Formula  Space group  System  Method  Electronic DOS in a window of about ±0.4 eV centered on the Fermi energy [states/eV per atom]
tetragonal Ta2S  P4/nmm, tetragonal  -  vdW-DF-cx  0.499
monoclinic Zn2AuPd8  C2/m, monoclinic  -  PBEsol  0.844
orthorhombic SnPd7Ge2  Fmmm, orthorhombic  platinum substituting for palladium (Pt_Pd) (11-fold site), 1 out of 21  r²SCAN+SOC  0.320
hexagonal InMg3  P6_3/mmc, hexagonal  lead substituting for indium (Pb_In), 1 out of 12  rVV10  0.440
tetragonal Ga4La3Cl  I4/mcm, tetragonal  selenium substituting for chlorine (Se_Cl), 1 out of 4  r2SCAN  0.331
tetragonal SiSn  I-4m2, tetragonal  germanium substituting for tin (Ge_Sn) (next to 4 Sn), 10% Ge-doped  PBEsol  0.087
cubic BiZnCu  F-43m, cubic  -  HSE06  0.277
trigonal Ti3Zr3Ge2Si  P31m, trigonal  -  HSE03  0.523